First-principles data

At the r²SCAN+rVV10 level, single Rh atom on freestanding 1H-phase MoS₂ monolayer with two S vacancies on opposite faces at nearest sites (at the energy maximum along the penetration reaction coordinate) shows a distance from the sheet's mid-plane of 0.00 Å, a Bader charge of Rh of -0.61 e, a Hirshfeld moment of Rh of 0.11 μB, a net spin moment of 1 μB, a shortest Rh-Mo distance of 2.22 Å and a deformation energy of the sheet of 3.78 eV. At the r²SCAN+rVV10 level, one Ne atom on free-standing monolayer h-BN with a six-atom hole (one ring) whose 6 rim atoms each carry one H (at the physisorption minimum) shows a distance from the sheet's mid-plane of 2.20 Å, a lateral distance from the defect's centre of 0.11 Å, a Bader charge of Ne of -0.01 e, a shortest distance from the guest Ne to the sheet's H of 2.84 Å, a largest displacement of an atom of the sheet of 0.17 Å and a net spin moment of 0.00 μB. According to r²SCAN+rVV10, one Ti atom on free-standing graphene with a four-atom vacancy (one C plus its three nearest neighbours removed) whose 6 rim atoms each carry one H (at the energy maximum along the penetration reaction coordinate) has a distance from the sheet's mid-plane of 0.01 Å, a Bader charge of Ti of 1.26 e, a Hirshfeld moment of Ti of 1.76 μB, a net spin moment of 2 μB, a shortest Ti-H distance of 2.06 Å and a shortest Ti-C distance of 2.17 Å. At the r²SCAN+rVV10 level, Co adatom on freestanding h-BN (monolayer) with a four-atom pore, made by removing one N and its three neighbours, with each of the 6 rim atoms capped by a single H (at the energy maximum along the penetration reaction coordinate) shows a distance from the sheet's mid-plane of 0.10 Å, a Bader charge of Co of 0.15 e, a Hirshfeld moment of Co of 2.46 μB, a net spin moment of 3 μB, a shortest Co-N distance of 2.05 Å and a deformation energy of the sheet of 0.69 eV. According to r²SCAN+rVV10, one tin atom on an unsupported, defect-free monolayer of 1T-HfS₂ (adatom at its binding site) (remark: this method missed its lab check) has a distance from the sheet's mid-plane of 3.25 Å. According to rev-vdW-DF2, single Y atom on freestanding monolayer 1H-TaS₂ with a V_Ta defect (at the energy maximum along the penetration reaction coordinate) has a distance from the sheet's mid-plane of 2.36 Å, a Bader charge of Y of 1.86 e, a Hirshfeld moment of Y of 0.00 μB, a net spin moment of 0 μB, a shortest Y-S distance of 2.48 Å and a deformation energy of the sheet of 1.15 eV. According to r²SCAN+rVV10, single Mo atom on S-deficient freestanding monolayer 1T-PtS₂, with a closest pair of S atoms removed from the top and bottom surfaces (adatom at its binding site) (remark: this method missed its lab check) has a distance from the sheet's mid-plane of 1.63 Å. According to r²SCAN+rVV10, one Ag atom on free-standing pristine monolayer 1T-ZrS2 (at the transition state for passing through) has a distance from the sheet's mid-plane of 0.02 Å, a Bader charge of Ag of 0.21 e, a Hirshfeld moment of Ag of 0.01 μB, a net spin moment of 1 μB, a shortest Ag-S distance of 2.41 Å and a shortest Ag-Zr distance of 2.64 Å. According to r²SCAN+rVV10, a single Mn adatom on freestanding graphene with a divacancy passivated by 4 H atoms, one per edge atom (adatom at its binding site) (remark: this method missed its lab check) has a distance from the sheet's mid-plane of 2.10 Å. According to rev-vdW-DF2, Sb single atom on pristine 1H-phase TaS₂ monolayer, free-standing (adatom at its binding site) (remark: the same calculation in r2SCAN+rVV10 missed its lab check) has a distance from the sheet's mid-plane of 3.01 Å. According to r²SCAN+rVV10, one Mo atom on free-standing pristine monolayer h-BN, at 4% biaxial tension (at the transition state for passing through) has a distance from the sheet's mid-plane of 0.48 Å, a Bader charge of Mo of 1.03 e, a Hirshfeld moment of Mo of 0.05 μB, a net spin moment of 0 μB, a shortest Mo-N distance of 1.94 Å and a shortest Mo-B distance of 1.98 Å. At the r²SCAN+rVV10 level, one Ar atom on free-standing pristine hexagonal bilayer SiO2 (in its physisorption well) shows a distance from the sheet's mid-plane of 4.42 Å, a Bader charge of Ar of 0.00 e, a shortest distance from the guest Ar to the sheet's O of 3.47 Å, a largest displacement of an atom of the sheet of 0.03 Å and a net spin moment of 0.00 μB. According to r²SCAN+rVV10, single W atom on freestanding monolayer 1H-MoTe₂ with a V_Mo defect (at the energy maximum along the penetration reaction coordinate) has a distance from the sheet's mid-plane of 2.20 Å, a Bader charge of W of 0.66 e, a Hirshfeld moment of W of 2.59 μB, a net spin moment of 2 μB, a shortest W-Te distance of 2.56 Å and a deformation energy of the sheet of 1.32 eV. At the r²SCAN+rVV10 level, one Ag atom on free-standing monolayer 1H-MoS2 with two neighbouring empty S columns (at the transition state for passing through) shows a distance from the sheet's mid-plane of 0.12 Å, a Bader charge of Ag of 0.01 e, a Hirshfeld moment of Ag of 0.10 μB, a net spin moment of 1 μB, a shortest Ag-Mo distance of 2.38 Å and a shortest Ag-S distance of 2.61 Å. At the rev-vdW-DF2 level, He/1H-TaS₂ (one He atom, pristine free-standing monolayer) (at the physisorption minimum) shows a distance from the sheet's mid-plane of 4.62 Å, a Bader charge of He of -0.01 e, a shortest distance from the guest He to the sheet's S of 3.56 Å, a largest displacement of an atom of the sheet of 0.01 Å and a net spin moment of 0.00 μB. At the r²SCAN+rVV10 level, one ruthenium atom on an unsupported 1H-WS₂ monolayer with two neighbouring columns of sulfur removed (adatom at its binding site) (remark: this method missed its lab check) shows a distance from the sheet's mid-plane of 1.94 Å.